Computed values

| crystal | symmetry | system | theory | remark | result |
|---|---|---|---|---|---|
| InY3O | No. 221 | keeping the Y3AlO lattice | LDA | - | density of electronic states g(E) within roughly 0.2 eV on either side of the Fermi level 0.472 states/eV per atom |
| Hg2SrAs2 | No. 166 | keeping the SrSn2As2 lattice | PBEsol | - | density of electronic states g(E) within roughly 0.2 eV on either side of the Fermi level 0.159 states/eV per atom |
| rhombohedral Bi | R-3m | - | WC+SOC | - | density of electronic states g(E) within roughly 0.2 eV on either side of the Fermi level 0.106 states/eV per atom |
| ordered SrNiSi2.5Ge0.5 | No. 38 | P = 2 GPa | BEEF-vdW | - | density of electronic states g(E) within roughly 0.2 eV on either side of the Fermi level 0.323 states/eV per atom |
| RuLaGe | No. 129 | - | r²SCAN+rVV10 | - | density of electronic states g(E) within roughly 0.2 eV on either side of the Fermi level 0.754 states/eV per atom |
| Y2BaO2 | No. 139 | - | PBEsol | - | density of electronic states g(E) within roughly 0.2 eV on either side of the Fermi level 0.658 states/eV per atom; G_VRH 18.32 GPa; E_Hill 46.72 GPa; c11 84.77 GPa; c12 11.93 GPa; c13 17.87 GPa |
| ordered Zr2Ge0.5Si0.5 | No. 97 | - | LDA (VWN) | - | density of electronic states g(E) within roughly 0.2 eV on either side of the Fermi level 0.516 states/eV per atom |
| Nb4TiTaSi4 | No. 83 | biaxial ε∥ = -0.5%, (001) plane | rev-vdW-DF2 | - | density of electronic states g(E) within roughly 0.2 eV on either side of the Fermi level 0.539 states/eV per atom |
| TiTa3C2P2 | P3m1 | - | vdW-DF-cx | - | density of electronic states g(E) within roughly 0.2 eV on either side of the Fermi level 0.262 states/eV per atom |
| AgSb2Sn | No. 99 | - | SCAN | - | density of electronic states g(E) within roughly 0.2 eV on either side of the Fermi level 0.514 states/eV per atom; mean magnitude of the group velocity on the Fermi surface 8.949 10⁵ m/s |
| ZrCr2 | Fd-3m | on the lattice of NbCr2 | PBEsol | - | density of electronic states g(E) within roughly 0.2 eV on either side of the Fermi level 0.653 states/eV per atom; maximum local spin moment 0.000 μ_B |
| CaLa2In | P4/mmm | - | mBEEF | - | density of electronic states g(E) within roughly 0.2 eV on either side of the Fermi level 1.424 states/eV per atom; mean magnitude of the group velocity on the Fermi surface 2.161 10⁵ m/s |
| ZnAu4Li3 | No. 123 | - | r²SCAN | - | density of electronic states g(E) within roughly 0.2 eV on either side of the Fermi level 0.246 states/eV per atom |
| CaNiGa6 | P4/mmm | - | HSE06 | - | density of electronic states g(E) within roughly 0.2 eV on either side of the Fermi level 0.249 states/eV per atom |
| CuTaAl6 | P4/mmm | - | PBEsol | - | density of electronic states g(E) within roughly 0.2 eV on either side of the Fermi level 0.523 states/eV per atom |
| CoIrMnGe | No. 216 | P = 3 GPa | PBEsol | - | density of electronic states g(E) within roughly 0.2 eV on either side of the Fermi level 0.267 states/eV per atom; mean magnitude of the group velocity on the Fermi surface 5.690 10⁵ m/s; spin polarization P close to the Fermi level 96.57 %; maximum local spin moment 3.278 μ_B |
| Mn2RhIn | F-43m | - | PBEsol | not the ground state | density of electronic states g(E) within roughly 0.2 eV on either side of the Fermi level 1.004 states/eV per atom; mean magnitude of the group velocity on the Fermi surface 2.282 10⁵ m/s; spin polarization P close to the Fermi level -50.74 %; c11 119.0 GPa; c12 131.3 GPa; c44 94.65 GPa |
| Al5N3PAs | No. 44 | - | vdW-DF-cx | - | density of electronic states g(E) within roughly 0.2 eV on either side of the Fermi level 0.043 states/eV per atom |
| ZnBaSi3 | No. 119 | - | r²SCAN+D4+SOC | - | density of electronic states g(E) within roughly 0.2 eV on either side of the Fermi level 0.328 states/eV per atom |
| GaB2Sb3 | No. 156 | - | LDA | - | density of electronic states g(E) within roughly 0.2 eV on either side of the Fermi level 0.127 states/eV per atom |
| ScCoSi | P4/nmm | - | r²SCAN | - | density of electronic states g(E) within roughly 0.2 eV on either side of the Fermi level 0.526 states/eV per atom; G_VRH 82.22 GPa; E_Hill 203.0 GPa; c11 241.9 GPa; c12 86.01 GPa; c13 78.53 GPa |
| Pt3Mg | Pm-3m | - | PBEsol | doubtful | density of electronic states g(E) within roughly 0.2 eV on either side of the Fermi level 0.917 states/eV per atom; mean magnitude of the group velocity on the Fermi surface 4.103 10⁵ m/s |
| GaNi2Mg | No. 123 | keeping the MgPd2Ga lattice | SOGGA | - | density of electronic states g(E) within roughly 0.2 eV on either side of the Fermi level 0.657 states/eV per atom; mean magnitude of the group velocity on the Fermi surface 4.227 10⁵ m/s; maximum local spin moment 0.000 μ_B |
| SrAgP | P-6m2 | - | rSCAN | - | density of electronic states g(E) within roughly 0.2 eV on either side of the Fermi level 0.117 states/eV per atom |